First-principles data

Within HSE06 + one-dimensional multiphonon theory, a substitutional technetium impurity at the hafnium site in monoclinic hafnium(IV) oxide (net spin 2 μB at charge +1 and 3 μB at charge 0) (remark: the host also self-traps holes; from an extrapolated curve; depends on where the coupling is taken; such values missed their lab check badly, and real capture can be far faster) is found to have a σ_p (direct multiphonon, 300 K, q = 0) of 1.3e-16 cm², a σ_p (direct multiphonon, 150 K, q = 0) of 9.6e-17 cm², a σ_p (direct multiphonon, 450 K, q = 0) of 1.8e-16 cm², a hole capture coefficient C_p at 300 K by direct multiphonon capture, initial charge state 0 of 8.8e-10 cm³/s and a local Arrhenius activation energy of the cross-section for capturing a hole at charge 0, near 300 K of 0.02 eV.